{"compound": "Au on Mo's site in free-standing monolayer 2H-MoS2", "method": "rev-vdW-DF2", "stable defect charge q (EF = midgap) [e]": 0.00}
{"compound": "Cl substituting for Se in an isolated 2H-WSe2 monolayer biaxially stretched by 4%", "method": "rev-vdW-DF2", "stable defect charge q (EF = midgap) [e]": 1}
{"compound": "Mo_W defect in a free-standing 2H-WTe2 monolayer", "method": "dielectric-dependent range-separated hybrid r2SCAN", "stable defect charge q (EF = midgap) [e]": 0.00, "unique stable charge state [e]": 0.00}
{"compound": "C on Se's site in free-standing monolayer 2H-MoSe2", "method": "rev-vdW-DF2", "stable defect charge q (EF = midgap) [e]": 0.00}
{"compound": "H_ad–Ta_Mo complex, free-standing 2H-phase MoTe2 single layer", "method": "r2SCAN+rVV10", "stable defect charge q (EF = midgap) [e]": 0.00}
{"compound": "vanadium on W's site beside C on S's site in free-standing monolayer 2H-WS2", "method": "rev-vdW-DF2", "stable defect charge q (EF = midgap) [e]": -1}
{"compound": "Se_N defect in a freestanding h-BN monolayer", "method": "DFT-HSE06", "stable defect charge q (EF = midgap) [e]": 1, "stable charge state, max. [e]": 1, "most negative stable charge state [e]": -1}
{"compound": "Cl on S's site in free-standing monolayer 1T-ZrS2", "method": "dielectric-dependent range-separated hybrid r2SCAN", "stable defect charge q (EF = midgap) [e]": 1, "stable charge state, max. [e]": 1, "most negative stable charge state [e]": 0.00}